{"compound": "Zr(cyclo[CCHCHCHCH]) adsorbed on Al-terminated D023-ZrAl3(110)", "method": "rev-vdW-DF2", "d_min(Zr–Al), adsorbate Zr to surface Al [Å]": 2.75, "shortest adsorbate-surface Zr-Zr bond length [Å]": 3.79, "d_min(C–Al), adsorbate C to surface Al [Å]": 2.00, "maximum Zr–C bond distance in the adsorbate [Å]": 2.55, "longest C–C bond in the adsorbed species [Å]": 1.45}